DFT results

Ca4AsTe2Cl (I4/mmm) / PET-MAD-S 1.6 (machine-learned potential) / bulk modulus: 36 GPa
NaICl2 (P63/mmc, No. 194) / MACE-MPA-0 (machine-learned potential) / bulk modulus: 12 GPa
BiSbIn2S6 (Pm, No. 6) / GGA-PBEsol / bulk modulus: 26 GPa
Lu2CuAl3 (P3m1) / MACE-MPA-0 (machine-learned potential) / bulk modulus: 82 GPa
Al3As2Sb (Imm2) / GGA-PBEsol / bulk modulus: 65 GPa
TaNbNi6 (Cmmm) / GGA-PBEsol / bulk modulus: 240 GPa
TaWMoSi6 (Fmm2, No. 42) / GGA-PBEsol / bulk modulus: 213 GPa
BaPdSnSi2 (I4mm, No. 107) / PET-OMAD-S (machine-learned potential) / bulk modulus: 74 GPa
NbRhSi (F-43m, No. 216) / GGA-PBEsol / bulk modulus: 201 GPa
Al2S2Te (I41md) / GGA-PBEsol / bulk modulus: 28 GPa
Ti3Ge4Si2 (C222, No. 21) / GGA-PBEsol / bulk modulus: 136 GPa
SrIr2As2 (I4/mmm, No. 139) / HSE / bulk modulus: 100 GPa